Calculated properties

When BaAg2MgV2O8 in P-3 is calculated with r2SCAN, the electron density of states mass is 13 m_e, the effective density of conduction states at 300 K is 1.2e+21 per cm³, the distance to the next conduction band is 0.00 eV, the hole mass is 3.1 m_e, the hole density of states mass is 14 m_e and the effective density of valence states at 300 K is 1.3e+21 per cm³.

When K2MnP2S7 in P-1 is calculated with r2SCAN+rVV10, the electron density of states mass is 3.8 m_e, the effective density of conduction states at 300 K is 1.9e+20 per cm³, the distance to the next conduction band of its spin is 0.00 eV, the hole mass is 19 m_e, the hole density of states mass is 6.5 m_e and the effective density of valence states at 300 K is 4.2e+20 per cm³.

When SmMg2H7 in P41212 is calculated with r2SCAN, the electron density of states mass is 4.2 m_e, the effective density of conduction states at 300 K is 2.2e+20 per cm³, the distance to the next conduction band is 0.00 eV, the hole mass is 1.0 m_e, the hole density of states mass is 3.9 m_e and the effective density of valence states at 300 K is 2e+20 per cm³.

When ordered CsBr0.25Cl0.75 in Cmmm is calculated with r2SCAN+rVV10, the electron density of states mass is 0.40 m_e, the effective density of conduction states at 300 K is 6.5e+18 per cm³, the distance to the next conduction band is 0.30 eV, the hole mass is 5.1 m_e, the hole density of states mass is 10 m_e and the effective density of valence states at 300 K is 8e+20 per cm³.

We ran r2SCAN+rVV10 on CsRbK2OCl2 in I4mm and found that its electron density of states mass is 0.46 m_e, its effective density of conduction states at 300 K is 7.9e+18 per cm³, its distance to the next conduction band is 0.93 eV, its hole mass is 1.9 m_e, its hole density of states mass is 6.1 m_e and its effective density of valence states at 300 K is 3.8e+20 per cm³.

We ran r2SCAN+rVV10 on Cs2MnSiSe4 in Fddd and found that its electron density of states mass is 1.4 m_e, its effective density of conduction states at 300 K is 4.3e+19 per cm³, its distance to the next conduction band of its spin is 0.00 eV, its hole mass is 9.6 m_e, its hole density of states mass is 7.1 m_e and its effective density of valence states at 300 K is 4.7e+20 per cm³.

We ran r2SCAN on CaZr4O9 in C2/m and found that its electron density of states mass is 2.0 m_e, its effective density of conduction states at 300 K is 6.9e+19 per cm³, its distance to the next conduction band is 2.26 eV, its hole mass is 4.8 m_e, its hole density of states mass is 3.5 m_e and its effective density of valence states at 300 K is 1.6e+20 per cm³.

We ran r2SCAN+U on CuFe2(P2O7)2 in P21/c and found that its electron density of states mass is 7.8 m_e, its effective density of conduction states at 300 K is 5.5e+20 per cm³, its distance to the next conduction band of its spin is 0.00 eV, its distance to the conduction bottom of the other spin is 0.49 eV, its hole mass is 6.2 m_e and its hole density of states mass is 2.9 m_e.

We ran r2SCAN on TlCrGeS3 in P21/m and found that its electron density of states mass is 1.3 m_e, its effective density of conduction states at 300 K is 3.6e+19 per cm³, its distance to the next conduction band of its spin is 0.00 eV, its distance to the conduction bottom of the other spin is 0.40 eV, its hole mass is 0.56 m_e and its hole density of states mass is 0.75 m_e.

When Sn(PO4)(OH) in P-1 is calculated with r2SCAN, the electron density of states mass is 0.54 m_e, the effective density of conduction states at 300 K is 1e+19 per cm³, the distance to the next conduction band is 2.13 eV, the hole mass is 3.3 m_e, the hole density of states mass is 3.4 m_e and the effective density of valence states at 300 K is 1.5e+20 per cm³.

When MgCr2(PO4)2 in P-1 is calculated with r2SCAN+U, the electron density of states mass is 14 m_e, the effective density of conduction states at 300 K is 1.3e+21 per cm³, the distance to the next conduction band of its spin is 0.09 eV, the hole density of states mass is 15 m_e, the effective density of valence states at 300 K is 1.4e+21 per cm³ and the distance to the next valence band of its spin is 0.00 eV.

When RbKSiSe2S in C2/m is calculated with r2SCAN+rVV10, the electron density of states mass is 1.0 m_e, the effective density of conduction states at 300 K is 2.7e+19 per cm³, the distance to the next conduction band is 0.70 eV, the hole mass is 3.2 m_e, the hole density of states mass is 5.4 m_e and the effective density of valence states at 300 K is 3.1e+20 per cm³.

When ordered Cs0.5K0.5FeBr4 in P-1 is calculated with r2SCAN+U+rVV10, the electron density of states mass is 16 m_e, the effective density of conduction states at 300 K is 1.6e+21 per cm³, the distance to the next conduction band of its spin is 0.00 eV, the hole mass is 4.0 m_e, the hole density of states mass is 4.2 m_e and the effective density of valence states at 300 K is 2.2e+20 per cm³.

When ordered Ba0.5Ca0.5F2 in I41/amd is calculated with r2SCAN, the electron density of states mass is 0.54 m_e, the effective density of conduction states at 300 K is 1e+19 per cm³, the distance to the next conduction band is 0.39 eV, the hole mass is 4.2 m_e, the hole density of states mass is 11 m_e and the effective density of valence states at 300 K is 9.6e+20 per cm³.

We ran r2SCAN on Bi4O3(BO3)2 in P21/c and found that its electron density of states mass is 1.0 m_e, its effective density of conduction states at 300 K is 2.6e+19 per cm³, its distance to the next conduction band is 0.28 eV, its hole mass is 5.5 m_e, its hole density of states mass is 4.4 m_e and its effective density of valence states at 300 K is 2.3e+20 per cm³.

We ran r2SCAN on Gd(OH)Se in P21/m and found that its electron density of states mass is 6.0 m_e, its effective density of conduction states at 300 K is 3.7e+20 per cm³, its distance to the next conduction band of its spin is 0.00 eV, its hole mass is 0.93 m_e, its hole density of states mass is 2.0 m_e and its effective density of valence states at 300 K is 7.1e+19 per cm³.

When TlPb2Ta3O10 in P4/mmm is calculated with r2SCAN, the electron density of states mass is 0.89 m_e, the effective density of conduction states at 300 K is 2.1e+19 per cm³, the distance to the next conduction band is 0.20 eV, the hole mass is 0.72 m_e, the hole density of states mass is 1.3 m_e and the effective density of valence states at 300 K is 3.5e+19 per cm³.

When α-MnTe in P63/mmc is calculated with r2SCAN+rVV10, the electron density of states mass is 3.6 m_e, the effective density of conduction states at 300 K is 1.7e+20 per cm³, the distance to the next conduction band of its spin is 0.83 eV, the hole mass is 0.27 m_e, the hole density of states mass is 0.63 m_e and the effective density of valence states at 300 K is 1.3e+19 per cm³. In experiments on MnTe (P63/mmc), the hole mass is 0.47 m_e (hexagonal, 5e+19 carriers per cm³, 77 to 240 K, p-type, from thermopower).

When CsSr2YBr8 in P2/m is calculated with r2SCAN+rVV10, the electron density of states mass is 14 m_e, the effective density of conduction states at 300 K is 1.3e+21 per cm³, the distance to the next conduction band is 0.00 eV, the hole mass is 1.8 m_e, the hole density of states mass is 3.6 m_e and the effective density of valence states at 300 K is 1.7e+20 per cm³.

When K2PdBr2Cl2 in Cmmm is calculated with r2SCAN+rVV10, the electron density of states mass is 1.2 m_e, the effective density of conduction states at 300 K is 3.5e+19 per cm³, the distance to the next conduction band is 4.22 eV, the hole mass is 3.7 m_e, the hole density of states mass is 6.0 m_e and the effective density of valence states at 300 K is 3.7e+20 per cm³.

When Sr3Tm2UP6 in C2/m is calculated with r2SCAN+rVV10, the electron density of states mass is 8.5 m_e, the effective density of conduction states at 300 K is 6.2e+20 per cm³, the distance to the next conduction band is 0.15 eV, the hole mass is 1.4 m_e, the hole density of states mass is 3.5 m_e and the effective density of valence states at 300 K is 1.6e+20 per cm³.

When Mg(SCN)2·4H2O in P21/c is calculated with r2SCAN+rVV10, the electron density of states mass is 0.82 m_e, the effective density of conduction states at 300 K is 1.9e+19 per cm³, the distance to the next conduction band is 0.36 eV, the hole mass is 4.1 m_e, the hole density of states mass is 4.9 m_e and the effective density of valence states at 300 K is 2.7e+20 per cm³.

When CaTeO4 in P21/c is calculated with r2SCAN, the electron density of states mass is 0.51 m_e, the effective density of conduction states at 300 K is 9.2e+18 per cm³, the distance to the next conduction band is 2.69 eV, the hole mass is 1.8 m_e, the hole density of states mass is 2.2 m_e and the effective density of valence states at 300 K is 8.2e+19 per cm³.

We ran r2SCAN on Th2S5 in Pbcn and found that its electron density of states mass is 3.5 m_e, its effective density of conduction states at 300 K is 1.6e+20 per cm³, its distance to the next conduction band is 0.00 eV, its hole mass is 0.47 m_e, its hole density of states mass is 4.5 m_e and its effective density of valence states at 300 K is 2.4e+20 per cm³.

We ran r2SCAN+rVV10 on Rb2MnVS4 in Fddd and found that its electron density of states mass is 5.2 m_e, its effective density of conduction states at 300 K is 2.9e+20 per cm³, its distance to the next conduction band of its spin is 0.00 eV, its hole mass is 3.1 m_e, its hole density of states mass is 4.3 m_e and its effective density of valence states at 300 K is 2.2e+20 per cm³.

We ran r2SCAN on NaLiInF5 in C2/c and found that its electron density of states mass is 0.66 m_e, its effective density of conduction states at 300 K is 1.4e+19 per cm³, its distance to the next conduction band is 2.38 eV, its hole mass is 8.1 m_e, its hole density of states mass is 14 m_e and its effective density of valence states at 300 K is 1.4e+21 per cm³.

We ran r2SCAN on CaTm2S4 in Pnma and found that its electron density of states mass is 0.55 m_e, its effective density of conduction states at 300 K is 1e+19 per cm³, its distance to the next conduction band is 0.28 eV, its hole mass is 0.80 m_e, its hole density of states mass is 1.3 m_e and its effective density of valence states at 300 K is 3.7e+19 per cm³.

When ThOTe in P4/nmm is calculated with r2SCAN, the electron density of states mass is 0.84 m_e, the effective density of conduction states at 300 K is 1.9e+19 per cm³, the distance to the next conduction band is 0.50 eV, the hole mass is 0.44 m_e, the hole density of states mass is 1.1 m_e and the effective density of valence states at 300 K is 2.7e+19 per cm³.

When K2Sr2UO6 in C2/m is calculated with r2SCAN, the electron density of states mass is 41 m_e, the effective density of conduction states at 300 K is 6.6e+21 per cm³, the distance to the next conduction band is 0.71 eV, the hole mass is 11 m_e, the hole density of states mass is 13 m_e and the effective density of valence states at 300 K is 1.2e+21 per cm³.

We ran r2SCAN+U on Li4MnOF5 in C2/m and found that its electron density of states mass is 5.3 m_e, its effective density of conduction states at 300 K is 3e+20 per cm³, its distance to the next conduction band of its spin is 2.17 eV, its hole mass is 5.6 m_e, its hole density of states mass is 5.5 m_e and its effective density of valence states at 300 K is 3.2e+20 per cm³.

When LiLaNp2O8 in Cmmm is calculated with r2SCAN, the electron density of states mass is 20 m_e, the effective density of conduction states at 300 K is 2.2e+21 per cm³, the distance to the next conduction band of its spin is 0.00 eV, the hole mass is 35 m_e, the hole density of states mass is 16 m_e and the effective density of valence states at 300 K is 1.5e+21 per cm³.

We ran r2SCAN+rVV10 on Rb6Cl5F in C2/m and found that its electron density of states mass is 0.44 m_e, its effective density of conduction states at 300 K is 7.3e+18 per cm³, its distance to the next conduction band is 1.89 eV, its hole mass is 5.5 m_e, its hole density of states mass is 9.0 m_e and its effective density of valence states at 300 K is 6.7e+20 per cm³.